A Si atom (bonded to 3 Si at 2.35 to 2.37 Å; 0.0 Å from the defect's centre; 0.6 Å into the Si from the interface) at a Si dangling bond (backed by three Si, a centre of the Pb family) (charge -1; 0.6 Å into the Si from the interface) in a stack of SiO2 on Si(110) was studied in PBEsol ΔSCF on HSE06 geometries (remark: atoms' shifts narrowly missed their lab check; one small model of the interface; the frozen core made Si's shifts 12% too large in test molecules), where its core-level Si 2p binding-energy shift (relative to the same atom without the defect) equals -1.32 eV, its initial-state part of the Si 2p shift (relative to the same atom without the defect) equals -1.07 eV and its final-state (screening) part of the Si 2p shift (relative to the same atom without the defect) equals -0.25 eV.